## Hf2Sn2Te3S5 [#1]
rev-vdW-DF2 results
remark: doubtful: it includes the strain energy of another functional's geometry
ΔE_mix vs. C2/m HfSnS4 and C2/m HfSnTe4: -16.02 meV/atom